## monoclinic CoCu10Pt [C2/m, #12], at 1.5 GPa
PBEsol results
net spin moment: 0.1 Bohr magnetons per atom

## cubic AlCo3 [Fm-3m, #225]
PBEsol results
net spin moment: 1.0 Bohr magnetons per atom

## rhombohedral Ba3NiO4 [R-3c, #167], +2.4% axial strain along [11-20] at fixed cross-section
HSE06 results
net spin moment: 0.2 Bohr magnetons per atom

## VPd2Pt [P4/mmm], -2.4% biaxial strain in the (100) plane
LDA results
net spin moment: 0.3 Bohr magnetons per atom

## cubic F6Tl2V [Fm-3m, #225]
SCAN+rVV10 results
net spin moment: 0.1 Bohr magnetons per atom

## ScFeB2O6 [R-3]
r2SCAN results
remark: not the ground state
net spin moment: 0.5 Bohr magnetons per atom

## Fe3InSn2 [P6/mmm]
PBEsol+SOC results
remark: not the ground state
net spin moment: 0.8 Bohr magnetons per atom

## Pd7Fe [Fm-3m]
r2SCAN results
net spin moment: 0.8 Bohr magnetons per atom

## orthorhombic CoCrCuS4 [P222, #16]
LDA results
net spin moment: 0.2 Bohr magnetons per atom

## tetragonal Al2FeIr2PdTi2 [P-4m2, #115]
LAK results
net spin moment: 0.1 Bohr magnetons per atom

## CsRb2CeCl6 [R3]
MGGAC results
net spin moment: 0.1 Bohr magnetons per atom

## tetragonal ErFe2Si2 [I4/mmm, #139], -1% biaxial strain parallel to (001)
WC results
net spin moment: 0.4 Bohr magnetons per atom

## L21 Co2GeMn, at 5 GPa
optB88-vdW+SOC results
net spin moment: 1.2 Bohr magnetons per atom
measured: Co2GeMn (L21, Fm-3m) at ambient pressure: saturation moment per atom 1.28 μB (spontaneous magnetisation at 4.2 or 5 K)

## MgCd2Nd [Fm-3m]
PBEsol+U results
remark: doubtful: the run may have ended in a false, metastable or unconverged electronic or spin state
net spin moment: 1.0 Bohr magnetons per atom

## trigonal NbReS3Se [P3m1, #156]
r2SCAN+D3(BJ) results
net spin moment: 0.1 Bohr magnetons per atom

## rhombohedral Mn3Nb2Si [R-3m, #166]
HSE06 results
remark: doubtful: the cells may be in different spin or electronic states, so their differences needn't come from the stated change
net spin moment: 1.3 Bohr magnetons per atom